Task: estimate the PET-OMAD-S (machine-learned potential) result for BaAgAl3 (I4mm).
Answer: elastic constant C44 41.44 GPa, VRH Poisson's ratio 0.275, polycrystalline longitudinal elastic wave velocity vl 4.456 km/s, transverse sound velocity vt of the polycrystalline aggregate 2.482 km/s and ΘD (elastic) 290.6 K